First-principles data

Y15FeO16(O2)8 (Cm, No. 8) by PBE0 => calculated band gap 4.54 eV
(10-10)-oriented wurtzite GaAs surface (P63mc, No. 186) by band alignment in G0W0 (on r2SCAN's bands) => ionisation energy by G0W0 5.66 eV, electron affinity by G0W0 at the most stable face 4.11 eV [experimental value: GaAs (F-43m): ionisation energy = 5.4 eV; GaAs (cubic, F-43m): electron affinity = 4.07 eV]
CdInSbTe (R3m, No. 160) by r2SCAN+rVV10 => density 5.70 g/cm³, energy above competing phases 18 meV/atom, cohesive energy 2.64 eV/atom
Hf3SnO8 (P2) by DFT (r2SCAN) => volume 12.2 Å³ per atom
(2 0 -1)-oriented Pt2Bi3Sb surface (P21, No. 4) by r2SCAN+rVV10 => surface energy 0.98 J/m²
(1 2 1)-oriented Ag2Au3 surface (P4/m, No. 83) by DFT (r2SCAN) => adsorption energy of H by r2SCAN 0.117 eV, adsorption energy of CO by r2SCAN -0.36 eV, adsorption energy of H less that of CO by r2SCAN 0.48 eV
alpha-MgSO4 by hybrid DFT (HSE06) => calculated band gap 7.86 eV
Co7RhPd24 (Pm-3m) by DFT (r2SCAN) => net moment 0.77 μB per atom
Nb20Ge14C (P31m, No. 157) by DFT (r2SCAN) => volume 16.3 Å³ per atom
β-FeMoO4 (C2/m, No. 12) by r2SCAN+U => net moment 0.00 μB per atom
Ba3Sc2O6 (I4/mmm, No. 139) by r2SCAN+rVV10 => energy of formation -3.40 eV per atom
Mg8FeIr7F48 (R-3, No. 148) by DFT (r2SCAN) (remark: the magnetic order is undecided) => largest atomic moment 4.06 μB, magnetisation 0.04 T, size of the spin polarisation at Fermi level 100 %, lead of parallel spins over the best other order -1 meV per magnetic atom